{"compound": "InAl3N2P2", "space_group": "P3m1", "method": "GGA-PBEsol", "E_form [eV atom⁻¹]": -0.45}
{"compound": "CsTlMnCl4Br2", "space_group": "I-4m2, #119", "method": "DD-r²SCANH", "maximum atom-resolved spin moment [μ_B]": 3.511}
{"compound": "Fe2AgGa3", "space_group": "P4/mmm, #123", "method": "HSE", "remark": "doubtful: it relaxed to a cell whose proportions differ from the given one's by over 8%", "cell volume per atom [Å³/atom]": 15.0}
{"compound": "Ba2AgSbO6", "space_group": "I4/m", "system": "-2.4% uniaxial strain along [001]", "method": "HSE", "electron effective mass [m_0]": 2.32}